DFT results

formula & space group & system & functional & remark & result \\
\hline
monoclinic Ag$_{4}$Ba$_{2}$SrCaBi$_{4}$ & C2/m & - & PBEsol & - & average volume per atom 29 Å^3/atom \\
trigonal Mg$_{4}$Ta$_{2}$O$_{9}$ & P$\bar{3}$ & - & SCAN & doubtful: it includes the strain energy of another functional's geometry & ΔE relative to the P$\bar{3}$c1 ordered structure (50% unlike pairs) 199.8 meV/atom \\
hexagonal V$_{2}$MoSe$_{6}$ & P$\bar{6}$m2 & +1% uniaxial strain along [11-20] & r2SCAN+rVV10 & - & max. atomic spin moment m$_{s}$ 1.131 μB; energy difference ΔE with respect to the unstrained lattice 0.864 meV/atom; uniaxial stress (+ tensile, − compressive) 1.329 GPa \\
triclinic AlAsSSe$_{3}$ & P1 & - & GW (G0W0@r2SCAN) & - & calculated lowest direct bandgap 2.650 eV \\
HgInGa4Se8 & P-42m & +1% biaxial strain in the (001) plane & OFR2 & - & DOS near E$_{F}$ (about ±0.4 eV) 0.263 states/eV per atom \\
monoclinic Na$_{2}$Li$_{2}$IrO$_{4}$ & C2/m & - & r²SCAN & - & E$_{f}$ -1.6 eV per atom \\
hexagonal V$_{4}$AuAlC$_{2}$ & P$\bar{6}$m2 & - & PBEsol & - & elastic constant C$_{33}$ 347.8 GPa; elastic constant C$_{44}$ 115.0 GPa; isotropic Poisson ratio (VRH) 0.248; longitudinal acoustic velocity (polycrystalline average) 6.782 km s⁻¹; S-wave velocity of the polycrystalline material 3.927 km s⁻¹; Debye temperature (elastic) 568.2 K \\
L12 CrPd$_{3}$ & Pm$\bar{3}$m & +0.8% biaxial strain in the (001) plane & MACE-MPA-0 (machine-learned potential) & - & average volume per atom 15 Å^3/atom \\
trigonal Sn$_{3}$SeS$_{3}$Te$_{2}$ & P3m1 & - & r2SCAN+D3(BJ) & - & DOS near E$_{F}$ (about ±0.2 eV) 0.208 states/eV per atom \\
trigonal In$_{2}$Al$_{4}$P$_{5}$Sb & P3m1 & - & HSE06 & - & calculated lowest direct bandgap 1.337 eV \\
monoclinic Ti$_{4}$SnS$_{10}$ & C2/m & - & rev-vdW-DF2 & - & average volume per atom 20 Å^3/atom \\
trigonal Mg$_{4}$S$_{2}$SeTe & P3m1 & -1% biaxial strain in the (0001) plane & PBEsol & - & lowest optical-branch frequency at the BZ center (negative for an imaginary mode) 33.27 1/cm \\
orthorhombic MnFeCoNi & Pmmm & - & PET-OMat-S (machine-learned potential) & - & E$_{f}$ 0.0 eV per atom \\
rhombohedral Mg$_{3}$Y$_{4}$Sn & R$\bar{3}$m & -2.4% uniaxial strain along [11-20], other dimensions held & PET-OMAD-S (machine-learned potential) & - & energy difference ΔE with respect to the unstrained lattice 4.489 meV/atom; uniaxial stress (+ tensile, − compressive) -2.366 GPa \\
hexagonal W$_{2}$MoSe$_{6}$ & P$\bar{6}$m2 & at 0.5 GPa & DD-RSH-CAM & - & calculated lowest direct bandgap 1.776 eV \\
Lu3NbO7 & Cmcm & - & PBEsol & - & bulk modulus 157 GPa \\